Computed values

Formula & Symmetry & Functional & Theoretical energy band gap [eV] & experiment \\
\hline
orthorhombic Sr2(CN2)F2 & Cmce & hybrid DFT (HSE06) & 5.20 & - \\
LaAu2Si2 & I4/mmm & DFT (r2SCAN) & 0.00 & - \\
orthorhombic LiCd2AlTe4 & Pmn2_1 & hybrid DFT (HSE06) & 2.48 & - \\
triclinic Rb6In2NHS5 & P1 & hybrid DFT (HSE06) & 3.10 & - \\
orthorhombic potassium sulphide (K2S) & Pnma & r²SCAN+rVV10 & 2.92 & - \\
trigonal CaCdF4 & P-3m1 & hybrid DFT (HSE06) & 5.77 & - \\
orthorhombic ThCo3 & Cmcm & DFT (r2SCAN) & 0.00 & - \\
2H-WS2 & P63/mmc & DD-r²SCANH with spin-orbit coupling & 1.56 & band gap = 1.35 eV (indirect, bulk) \\
monoclinic MgZn5O6 & Cm & hybrid DFT (HSE06) & 2.81 & - \\
trigonal GeSiO4 & P3_121 & hybrid DFT (HSE06) & 6.49 & - \\
CaLu5Sc5SiO18 & Pmc21 & r²SCAN0 & 5.83 & - \\
Sr3CaO4 & Pm-3m & hybrid DFT (HSE06) & 4.86 & - \\
trigonal Ca20PbHgSn6As6Se18 & P-3m1 & hybrid DFT (HSE06) & 0.00 & - \\
monoclinic CaAl2SiO6 & C2 & hybrid DFT (HSE06) & 6.53 & - \\
triclinic NaCr4Tc(CO)20(C2HNF2)3(CN)F2 & P1 & hybrid DFT (HSE06) & 2.11 & - \\
Na3VO4 & Pnma & hybrid DFT (HSE06) & 5.65 & - \\
rhombohedral Li2LuHfN3 & R3m & DFT (r2SCAN) & 1.72 & - \\
tetragonal V2WSi & P4_2/mmc & DFT (r2SCAN) & 0.00 & - \\
BaHf3V8O24 & P-1 & hybrid DFT (HSE06) & 2.57 & - \\
triclinic Li7TaO6 & P-1 & hybrid DFT (HSE06) & 6.20 & - \\
tetragonal lanthanum sesquisulfide (La2S3) & I-42d & hybrid DFT (HSE06) & 2.75 & La2S3 (phase not stated): band gap = 2.91 eV \\
In2SnO5 & Pnma & hybrid DFT (HSE06) & 2.56 & - \\
hexagonal KCuSe & P6_3/mmc & DD-r²SCANH with spin-orbit coupling & 1.50 & - \\
hexagonal Zr2CdC & P6_3/mmc & DFT (r2SCAN) & 0.00 & - \\
triclinic Nb4Sb3Se4S4 & P-1 & r²SCAN+rVV10 & 0.00 & - \\
orthorhombic Ba4Zn5As4O3 & C222_1 & hybrid DFT (HSE06) & 0.93 & - \\
tetragonal Na3VSe4 & P-42_1c & hybrid DFT (HSE06) & 1.47 & - \\
Cd4ZnBe3S8 & Pc & G0W0 with spin-orbit coupling & 3.72 & - \\
rhombohedral Ti3C & R-3m & DFT-PBEsol & 0.00 & - \\
orthorhombic silver tetrachloropalladate (Ag2PdCl4) & Pbca & r²SCAN+rVV10 & 1.33 & - \\
monoclinic CaLaAgHgO4 & P2/c & hybrid DFT (HSE06) & 3.74 & - \\
tetragonal Hf3SiO8 & I-42m & an optimally tuned hybrid with spin-orbit coupling & 7.07 & - \\